Calculated properties

compound  symmetry  functional  calculated direct band gap [eV]  bandgap calculated with spin–orbit coupling (SOC) [eV]
NiS6Br2  #2  HSE06  2.22  2.21